DFT results

## InGaSSe, two-dimensional (2D) nanosheet, in-plane ε$_{xx}$ = ε$_{yy}$ = +1%
LDA results
mean electron mass: 0.19 m_e

## K$_2$TaNbO$_6$ (Pm)
GGA-PBE results
mean electron mass: 0.47 m_e

## monoclinic AlCl3 (aluminum chloride) (C2/m), at 4 GPa
PBE+D3 results
mean electron mass: 0.78 m_e

## ordered Cd$_{0.5}$Zn$_{0.5}$S (P3m1)
GGA-PBEsol results
mean electron mass: 0.14 m_e

## Ag$_2$Ta$_8$O$_{21}$ (C2/m)
r²SCAN results
mean electron mass: 1.73 m_e

## ordered Mg$_{0.5}$Zn$_{0.5}$O (Pmc2$_1$), +0.8% axial strain in the [100] direction
LDA results
mean electron mass: 0.27 m_e

## GaSBr (Pmmn)
GGA-PBE results
mean electron mass: 0.66 m_e

## Al2TeSe (R3m)
rVV10 results
mean electron mass: 0.36 m_e

## CdMnTe$_2$ (Cm), -1.5% isotropic strain within the (001) plane
GGA-PBE results
remark: doubtful
mean electron mass: 0.18 m_e

## cubic CsPbBr3 (Pm-3m), -1.2% uniaxial strain along [110]
GGA-PBEsol results
mean electron mass: 0.19 m_e

## GaAl$_2$BN$_4$ (P1)
mBJ results
remark: doubtful: the cells may differ in a second way, such as a distortion that only some of them made, so their differences needn't come from the stated change
mean electron mass: 0.49 m_e

## NaYbSe$_2$ (R$\bar{3}$m)
mBJ+SOC results
mean electron mass: 0.54 m_e

## ScIn2AlO6 (R3)
LDA results
mean electron mass: 0.31 m_e

## Ti2N2O (Cmc21), -1.5% biaxial strain in the (010) plane
GLLB-SC results
mean electron mass: 0.97 m_e

## CsTlPb2F6 (R3)
GGA-PBE results
mean electron mass: 0.85 m_e

## AlBN$_2$ (Pmm2), under 1.5 GPa pressure
r²SCAN results
mean electron mass: 0.48 m_e

## Li$_7$AgO$_4$ (P$\bar{4}$3m), lattice fixed to that of NaLi$_7$O$_4$
GGA-PBE results
mean electron mass: 0.57 m_e

## wurtzite GaN (P63mc), +1% biaxial strain in the (0001) plane
GGA-PBE results
mean electron mass: 0.15 m_e
expt.: unstrained GaN (P63mc): electron mass 0.2 m_e

## Pb$_2$TiSnO$_6$ (P4/mmm)
PBE+U results
remark: doubtful
mean electron mass: 0.79 m_e

## Li$_2$TiTeO$_6$ (R3)
r²SCAN results
mean electron mass: 0.97 m_e

## ScAlNb$_2$O$_8$ (C222), (010) plane strained biaxially by +3.6%, remaining dimensions unchanged
optB88-vdW results
remark: doubtful
mean electron mass: 0.50 m_e

## α-sodium metaaluminate
GGA-PBEsol results
mean electron mass: 0.39 m_e

## SnSi5Ge6 (Cm)
GFN1-xTB (tight binding) results
remark: doubtful
mean electron mass: 0.31 m_e

## argutite (germanium oxide)
GGA-PBEsol results
mean electron mass: 0.22 m_e

## InGa$_2$Al$_2$Sb$_5$ (Cm)
LDA results
mean electron mass: 0.03 m_e

## InAlO3 (R3c), -0.5% biaxial strain in the (10-10) plane
GGA-PBE results
mean electron mass: 0.28 m_e

## Ba$_2$Bi$_2$O$_5$ (P2$_1$/c)
r²SCAN results
mean electron mass: 0.59 m_e

## ordered In$_{0.5}$Sc$_{0.5}$N (P3m1), +2% axial strain in the [1$\bar{1}$00] direction
rev-vdW-DF2 results
mean electron mass: 0.19 m_e

## CdZn3O4 (Pm)
GGA-PBEsol results
remark: doubtful: the gap is so narrow that the bands may be inverted
mean electron mass: 0.07 m_e

## Mg$_3$CdZn$_2$Se$_6$ (P3m1)
GGA-PBE results
mean electron mass: 0.13 m_e

## ordered GeS$_{0.5}$Se$_{0.5}$ (Amm2)
rVV10 results
mean electron mass: 0.28 m_e

## ScAlBN$_3$ (P3m1)
r²SCAN results
remark: doubtful
mean electron mass: 2.22 m_e